First-principles data

Crystal; Case; Method; Remark; ¹⁷O QCC (C_Q) [MHz]; Electric-field-gradient (EFG) asymmetry η
a-InGaZnO4 at a low density of 4.75 g/cm³; "O atom (bonded to 1 In and 2 Ga; 3.52 Å from the defect) at an O vacancy holding one H (charge +1; as H on metal; the missing O was bonded to 2 In and 1 Ga; nearest metals Ga at 1.9 Å, In at 2.4 Å, In at 2.9 Å, Zn at 3.3 Å and Zn at 4.0 Å)"; DFT (r2SCAN); "such values missed their lab check; a learned potential made the glass"; 5.14; 0.57